DFT results

Within DFT (r2SCAN), La2SnS5 (space group Pbam) is found to have an a-axis electron effective mass of 0.21 m_0, an electron mass parallel to the c-axis of 0.21 m_0 and an effective electron mass in the b direction of 0.22 m_0.
Within r2SCAN+rVV10, triclinic C11H12Cl3NO3 (space group No. 2) is found to have a conduction-band effective mass at 16° to the b direction of 1.6 m_0 and an electron effective mass at 20° from the normal to the bc plane of 5.6 m_0.
Within r2SCAN+rVV10, monoclinic CdSbSe2Cl (space group No. 12) is found to have an effective electron mass in the b direction of 0.15 m_0, an electron mass parallel to the c-axis of 0.40 m_0 and an effective mass of electrons normal to the (100) plane of 0.96 m_0.
Within DFT (r2SCAN), tetragonal Cu15Nb2V3Se20 (space group No. 111) is found to have an electron effective mass in the ab plane of 1.8 m_0.
trigonal CsHgTaCl6 (space group No. 149) was studied in r2SCAN+rVV10, where its electron effective mass in the ab plane equals 14 m_0 and its electron mass parallel to the c-axis equals 2.6 m_0.
Rb2NbNiS4 (space group Fddd) was studied in r2SCAN+rVV10, where its effective electron mass in the b direction equals 34 m_0 and its a-axis electron effective mass equals 38 m_0.
Within r2SCAN+rVV10, BaYAgTe3 (space group Cmcm) is found to have an a-axis electron effective mass of 0.33 m_0, an effective electron mass in the b direction of 0.95 m_0 and an electron mass parallel to the c-axis of 1.0 m_0.
tetragonal CdMnIn4S8 (space group No. 81) was studied in r2SCAN+rVV10, where its electron effective mass in the ab plane equals 0.25 m_0 and its electron mass parallel to the c-axis equals 0.27 m_0.
Co2OF3 (space group C2/m) was studied in r2SCAN+U, where its effective electron mass in the b direction equals 3.8 m_0 and its electron effective mass m_e* at 6° from a equals 9.9 m_0.
triclinic C13H11FeNO (space group No. 2) was studied in r2SCAN+rVV10, where its conduction-band effective mass at 4° to the b direction equals 3.5 m_0, its electron effective mass at 31° from the normal to the bc plane equals 30 m_0 and its effective mass of electrons at an angle of 12° to [10−1] equals 45 m_0.
Within DFT (r2SCAN), AgBS2 (space group R3c) is found to have an electron effective mass in the ab plane of 2.1 m_0 and an electron mass parallel to the c-axis of 1.5 m_0.
monoclinic CsPCl4 (space group No. 12) was studied in r2SCAN+rVV10, where its effective electron mass in the b direction equals 1.0 m_0, its effective mass of electrons at an angle of 13° to [10−1] equals 1.9 m_0 and its electron effective mass at 20° from the normal to the bc plane equals 7.8 m_0.
Within r2SCAN+rVV10, C6H16Cl4CoN2 (space group C2/c) is found to have an a-axis electron effective mass of 13 m_0.
Within r2SCAN+rVV10, K3MgCl5 (space group I4/mcm) is found to have an electron effective mass in the ab plane of 0.44 m_0 and an electron mass parallel to the c-axis of 0.43 m_0.
monoclinic C5H7N9 (space group No. 7) was studied in r2SCAN+rVV10, where its electron mass 3° off the c-axis equals 3.3 m_0, its effective electron mass in the b direction equals 5.9 m_0 and its electron effective mass at 3° from the normal to the bc plane equals 24 m_0.
Within DFT (r2SCAN), orthorhombic Na2CuF5 (space group No. 44) is found to have an a-axis electron effective mass of 1.0 m_0 and an effective electron mass in the b direction of 42 m_0.
CdTi(SO4)3 (space group R3c) was studied in DFT (r2SCAN), where its electron effective mass in the ab plane equals 7.0 m_0 and its electron mass parallel to the c-axis equals 6.0 m_0.
Within r2SCAN+U, Rb4VF6 (space group R-3c) is found to have an electron effective mass in the ab plane of 0.55 m_0 and an electron mass parallel to the c-axis of 0.57 m_0.
monoclinic SrTeSe2 (space group No. 6) was studied in r2SCAN+rVV10, where its effective electron mass in the b direction equals 0.19 m_0, its m_e* (⊥ ab) equals 0.26 m_0 and its a-axis electron effective mass equals 0.90 m_0.
Within r2SCAN+U+rVV10, TlCrVCl6 (space group P-31c) is found to have an electron effective mass in the ab plane of 5.6 m_0 and an electron mass parallel to the c-axis of 3.5 m_0.
NaLiPo (space group P4/nmm) was studied in r2SCAN+rVV10, where its electron effective mass in the ab plane equals 0.15 m_0 and its electron mass parallel to the c-axis equals 0.16 m_0.
monoclinic VCl3·6H2O (space group No. 14) was studied in r2SCAN+U+rVV10, where its effective electron mass in the b direction equals 24 m_0 and its electron mass 2° off the c-axis equals 40 m_0.
InPS4 (space group P-42c) was studied in r2SCAN+rVV10, where its electron effective mass in the ab plane equals 1.1 m_0 and its electron mass parallel to the c-axis equals 0.70 m_0.
monoclinic Ba3ScBi3 (space group No. 14) was studied in r2SCAN+rVV10, where its effective mass of electrons at an angle of 26° to [101] equals 1.7 m_0, its effective electron mass in the b direction equals 1.8 m_0 and its effective mass of electrons at an angle of 6° to [10−1] equals 2.5 m_0.